DFT results

[ωB97X-D3(BJ)] gaseous SiCl3(iPr-amd)⁻, doublet, anion of: trichloro(N,N'-diisopropylacetamidinato)silane: Hirshfeld spin population on the N,N'-diisopropylacetamidinato ligand = 0.91